DFT results

Task: estimate the r2SCAN+rVV10 result for LaAuSb (space group P63/mmc, No. 194).
Answer: density 9.51 g/cm³, energy above competing phases 2 meV/atom, cohesive energy 4.72 eV/atom and states at Fermi level 0.04 per eV per atom

Task: estimate the r2SCAN result for BaHF (space group P42/mmc, No. 131).
Answer: density 4.31 g/cm³, energy above competing phases 22 meV/atom and cohesive energy 4.14 eV/atom

Task: estimate the r2SCAN+rVV10 result for Ca3Pb2Bi2O12 (space group P1, No. 1).
Answer: density 7.20 g/cm³, energy above competing phases 50 meV/atom and cohesive energy 4.50 eV/atom

Q: What does r2SCAN+rVV10 give for 1T-TaSe2 (space group P-3m1, No. 164)?
A: The density is 8.48 g/cm³, the cohesive energy is 5.49 eV/atom and the states at Fermi level is 0.53 per eV per atom.
When TaSe2 (P-3m1) is measured, the density is 8.569 g/cm³ (1T).

Q: What does r2SCAN give for ThRu2SiC (space group Cmcm, No. 63)?
A: The density is 9.97 g/cm³, the energy above competing phases is -26 meV/atom, the cohesive energy is 6.84 eV/atom and the states at Fermi level is 0.37 per eV per atom.

Task: estimate the r2SCAN+rVV10 result for Y2HfTe5 (space group C2/m, No. 12).
Answer: density 6.03 g/cm³, energy above competing phases 62 meV/atom and cohesive energy 4.85 eV/atom

Q: What does PBEsol give for Ba3Lu2O5Se (space group P4/mmm, No. 123)?
A: The density is 7.30 g/cm³.

Task: estimate the BEEF-vdW result for Li11Ir7Pt4Ga22 (space group C2/m, No. 12).
Answer: density 9.61 g/cm³ and states at Fermi level 0.35 per eV per atom

Q: What does r2SCAN give for Ba2RhIr3 (space group R-3m, No. 166)?
A: The density is 13.00 g/cm³, the cohesive energy is 5.28 eV/atom and the states at Fermi level is 0.96 per eV per atom.

Q: What does PBE give for BaAl4 (space group I4/mmm)?
A: The density is 3.44 g/cm³, the energy above competing phases is -97 meV/atom, the cohesive energy is 3.37 eV/atom and the states at Fermi level is 0.26 per eV per atom.
As measured, BaAl4 (I4/mmm) has a density of 3.54 g/cm³ (X-ray density).

Q: What does r2SCAN give for Th3Cu4Ge4 (space group Immm, No. 71)?
A: The density is 9.82 g/cm³, the energy above competing phases is 68 meV/atom, the cohesive energy is 5.01 eV/atom and the states at Fermi level is 0.37 per eV per atom.

Q: What does r2SCAN+rVV10 give for NaLuSe2 (space group R-3m, No. 166)?
A: The density is 6.12 g/cm³, the energy above competing phases is -156 meV/atom and the cohesive energy is 4.71 eV/atom.